Simulation summary

zinc(II) oxide, zinc-site vacancy, charge -1, spin 1/2, about Cs symmetry, nucleus: Zn with 4 O at 1.89 to 2.02 Å, 5.18 Å from the atom with the most spin, mean of 2 alike by HSE06 (remark: the isotropic part lacks core polarization) → ⁶⁷Zn Fermi contact parameter a -0.95 MHz, axial hyperfine parameter b(⁶⁷Zn) (where A∥ = a + 2b) 0.14 MHz
IGZO (space group P2/m), gallium–zinc defect pair (Ga(Zn)–Zn(Ga)), Ga and Zn ordered in rows, charge +1, spin 1/2, about C1 symmetry, nucleus: Zn with 4 O at 1.93 to 2.05 Å, part of the defect, 2.49 Å from the atom with the most spin by r²SCAN on HSE06 geometries (remark: the isotropic part lacks core polarization) → ⁶⁷Zn Fermi contact parameter a -23.9 MHz, axial hyperfine parameter b(⁶⁷Zn) (where A∥ = a + 2b) 3.99 MHz